DFT results

- Mg2Hf2Sc [I4/mmm]: PET-OMat-S (machine-learned potential) C44 52.90 GPa, Poisson's ratio (Voigt–Reuss–Hill average) 0.284, longitudinal sound velocity vl (polycrystalline) 4.037 km s⁻¹, vt (polycrystal) 2.217 km s⁻¹, θD from the mean sound velocity 261.0 K
- BaCeFe2O6 [P4/mmm]: SevenNet-l3i5 (machine-learned potential) C44 73.76 GPa, Poisson's ratio (Voigt–Reuss–Hill average) 0.279, longitudinal sound velocity vl (polycrystalline) 5.928 km s⁻¹, vt (polycrystal) 3.283 km s⁻¹, θD from the mean sound velocity 469.2 K
- BaIrPtO6 [P312]: MACE-MPA-0 (machine-learned potential) C44 28.64 GPa, Poisson's ratio (Voigt–Reuss–Hill average) 0.351, longitudinal sound velocity vl (polycrystalline) 4.208 km s⁻¹, vt (polycrystal) 2.017 km s⁻¹, θD from the mean sound velocity 268.2 K
- VWMoSe6 [P3m1]: rVV10 C44 13.02 GPa, largest local spin magnetic moment μ_spin 0.914 Bohr magnetons, Poisson's ratio (Voigt–Reuss–Hill average) 0.250